Computed values

orthorhombic Li2B2S5 in Cmcm | r2SCAN meta-GGA | E_f -0.8 eV per atom